Calculated properties

Task: estimate the DFT (LDA) result for Bi2Ca3Sr2O2 (P-4m2).
Answer: harmonic average of the effective mass of holes over crystal directions 0.169 m₀, G_VRH 31.42 GPa, VRH-averaged elastic modulus E 80.06 GPa, highest Γ-point phonon frequency of the simulation cell 441.2 1/cm, VRH Poisson's ratio 0.274 and speed of sound (longitudinal, polycrystalline) 4.241 km s⁻¹

Q: What does SOGGA give for Mg2Ra2SbPH2 (Pm)?
A: The harmonic average of the effective mass of holes over crystal directions is 0.580 m₀ and the RaMgPH–RaMgSbH mixing energy (P3m1 endmembers as reference) is 9.036 meV per atom.

Task: estimate the DFT (r2SCAN) result for wolframite-type MoMgO4 (remark: doubtful).
Answer: harmonic average of the effective mass of holes over crystal directions 2.949 m₀

Task: estimate the mTASK result for ordered Cs0.5Na2.5Bi (P3m1).
Answer: harmonic average of the effective mass of holes over crystal directions 0.948 m₀

Q: What does DFT-PBEsol give for BiAgSrSe3 (P2_1/m)?
A: The harmonic average of the effective mass of holes over crystal directions is 1.188 m₀, the G_VRH is 21.58 GPa, the VRH-averaged elastic modulus E is 55.57 GPa, the VRH Poisson's ratio is 0.287 and the speed of sound (longitudinal, polycrystalline) is 3.284 km s⁻¹.

Q: What does DFT-PBEsol give for BeCsBr3 (Cmc2_1)?
A: The harmonic average of the effective mass of holes over crystal directions is 1.538 m₀.

Task: estimate the HSEsol result for CrCsTe2 (R-3m).
Answer: harmonic average of the effective mass of holes over crystal directions 0.342 m₀ and maximum local spin moment 3.531 μB

Task: estimate the DFT-PBEsol result for YScIn2N4 (I-4m2) (remark: doubtful).
Answer: harmonic average of the effective mass of holes over crystal directions 0.798 m₀

Q: What does MS1 give for NbMg2N3 (C2/c)?
A: The harmonic average of the effective mass of holes over crystal directions is 0.638 m₀.

Q: What does DFT-PBEsol give for ZrRb2Br3Cl3 (Fmm2) (remark: doubtful)?
A: The harmonic average of the effective mass of holes over crystal directions is 0.995 m₀.

Task: estimate the TPSS result for B2NP (P-4m2).
Answer: harmonic average of the effective mass of holes over crystal directions 0.319 m₀

Task: estimate the rVV10 result for ZnPbTe2 (R3m).
Answer: harmonic average of the effective mass of holes over crystal directions 0.342 m₀, G_VRH 9.93 GPa, VRH-averaged elastic modulus E 26.15 GPa, C11 51.53 GPa and C12 19.97 GPa

Task: estimate the SG4 result for a two-dimensional (2D) nanosheet of BiSnSbTe4 (P2/m) (2 layers).
Answer: harmonic average of the effective mass of holes over crystal directions 0.882 m₀

Task: estimate the DFT (r2SCAN) result for Rb4CdP2 (R-3m).
Answer: harmonic average of the effective mass of holes over crystal directions 2.174 m₀, G_VRH 7.14 GPa, VRH-averaged elastic modulus E 18.61 GPa, C11 27.05 GPa, C12 10.39 GPa and C13 7.68 GPa

Q: What does r²SCAN-L give for ordered Sn0.5Si0.5O2 (P6_3)?
A: The harmonic average of the effective mass of holes over crystal directions is 3.093 m₀.

Q: What does r²SCAN+D3(BJ) give for LuCl2Br (C2/m)?
A: The harmonic average of the effective mass of holes over crystal directions is 1.043 m₀, the G_VRH is 7.17 GPa, the VRH-averaged elastic modulus E is 18.65 GPa and the VRH Poisson's ratio is 0.300.